Computed values

[DFT-r2SCAN] Zr2N2Te [No. 194]: frequency of the lowest Γ-point optical mode (negative values denote imaginary frequencies) = 67.92 cm^-1
[MACE-MPA-0 (machine-learned potential)] Ba2SnPbO6 [No. 12] (remark: doubtful: the cell and its end members may not have kept one structure): enthalpy of mixing ΔH_mix from the Imma end members BaPbO3 and BaSnO3 = 8.321 meV atom⁻¹
[optPBE-vdW] Cu8SnSi [P4/m]: calculated band gap E_g = 0.00 eV
[DFT-PBEsol] antiperovskite Sr3NSb [No. 221], biaxial ε_∥ = -3%, (001) plane: ΔE vs. the undeformed cell = 20.68 meV atom⁻¹, average in-plane stress (σ_xx + σ_yy)/2 (tensile > 0) = -4.261 GPa